Simulation summary

Within r²SCAN, PdCuZn2 (Pmmn) is found to have an unscreened free-carrier plasma energy ħω_p of 8.08 eV, a lowest principal unscreened plasma frequency of 6.87 eV, a lowest plasmon frequency of 12.05 eV, a −ε′/ε″ (633 nm) of 1.8, a solar absorptivity of the opaque material of 22 % and a VLT (10 nm film) of 45 %.
Within r²SCAN, BaSi3 (#194) is found to have an ε′(633 nm) of 6.9 and an Im(ε) at 633 nm of 8.6.
ScIrZn (#63) was studied in r²SCAN, where its ε′(633 nm) equals -1.7 and its Im(ε) at 633 nm equals 15.
YPd2Al2 (P4/nmm) was studied in r²SCAN, where its spectral position of the reflectivity minimum equals 390 nm and its dip reflectance equals 25 %.
Ca3Au7Si4 (Imm2) was studied in r²SCAN, where its density of states at the Fermi level equals 0.32 per eV per atom.
FeBe4Al (#216) was studied in r²SCAN, where its theoretical electronic band gap equals 0.00 eV.
Within r²SCAN, SrPt2ZnGa2 (#164) is found to have a perceptual lightness L* of 83, an a* of -4, a b* of 18 and a chroma (C*ab) of 18.
Within r2SCAN+rVV10, La4PtTeSe2 (#10) is found to have a theoretical band gap in the presence of spin-orbit coupling of 0.00 eV.